Computed values

DFT-r2SCAN gives TaCrNi14 [P4/mmm] a shortest Ni–Ni distance of 2.45 Å, a distance between the nearest chromium and nickel atoms of 2.50 Å and a distance between the nearest tantalum and nickel atoms of 2.50 Å.
r²SCAN+U predicts that Mn5In3O12 [P1] has a Mn-3d N(E_F) per eV per Mn atom of 0.27, an In-5s N(E_F) per eV per In atom of 0.005, an In-5p N(E_F) per eV per In atom of 0.006 and an O-2p N(E_F) per eV per O atom of 0.093.